{"compound": "La3HgN", "space_group": "Pm-3m", "system": "at 1 GPa", "method": "PBE+D3", "calculated E_g [eV]": 0.0}
{"compound": "tetragonal ordered Sr0.5Ba0.5TiO3", "space_group": "P4/mmm, tetragonal", "system": "biaxial ε_∥ = +2%, (001) plane", "method": "r2SCAN+D3(BJ)", "calculated E_g [eV]": 2.1, "observed": "Sr0.5Ba0.5TiO3 (alloy, Pm-3m): optical gap = 3.2 eV (film, spin-coated at 8000 rpm on Si(100), annealed 850 C, reflectance Tauc plot)"}
{"compound": "orthorhombic PdNiGe2", "space_group": "Pmn2_1, orthorhombic", "method": "MS2", "calculated E_g [eV]": 0.0}
{"compound": "orthorhombic BiSc2F9", "space_group": "Cmmm, orthorhombic", "method": "HSE03", "calculated E_g [eV]": 6.1}